According to r2SCAN meta-GGA, a neutral Sr vacancy in Sr4TaTi3O12 in Im-3m (40-atom cell) has a DOS within ~0.4 eV of E$_F$ of 0.000 states/eV per atom.
At the DFT (PBEsol) level, neutral Ge on the P site (Ge$_{P}$) in AuGeP$_2$ in I-42d (supercell size: 32 atoms) shows a DOS within ~0.4 eV of E$_F$ of 0.389 states/eV per atom.
According to r2SCAN meta-GGA, neutral B in an interstitial position (B$_{i}$) in Z phase (NbCrN) (supercell size: 24 atoms) has a DOS within ~0.4 eV of E$_F$ of 0.368 states/eV per atom.
At the SOGGA11 level, a substitutional In impurity at the Cr site (In$_{Cr}$) in C15 TiCr$_2$ (1 out of 16) shows a DOS within ~0.4 eV of E$_F$ of 0.879 states/eV per atom.